1. NbCoP (No. 62): r2SCAN √⟨u²⟩ per Cartesian component for Nb at 298 K 0.056 Å, √⟨u²⟩ per Cartesian component for Co at 298 K 0.061 Å, √⟨u²⟩ per Cartesian component for P at 298 K 0.058 Å
2. CsSb(PO4)2 (No. 147), T/K = 600: r2SCAN κ_L along a 1.6 W/(m·K), lattice thermal conductivity κ_l in the b direction 1.6 W/(m·K), κ_ph ∥ c 0.63 W/(m·K)